Calculated properties

La (0001) (P6<sub>3</sub>/mmc)/HfSiO<sub>4</sub> (101) (I4<sub>1</sub>/amd) Schottky contact by r2SCAN+rVV10 with HSE06 band edges (remark: this method failed a lab check: a barrier's change between two metals on one substrate) -> electron barrier 2.31 eV, hole barrier 4.98 eV